- NH2 on a TiN(111) slab whose next N layer is fully exchanged for O, coverage 1.08 × 10¹⁴ cm⁻², molecular state: r²SCAN+rVV10 (remark: an idealized termination; a bond of the surface opens) shortest bond length between an N atom of the adsorbate and an Ti atom of the surface 1.87 angstrom, largest Δr(N–H) upon adsorption -0.014 angstrom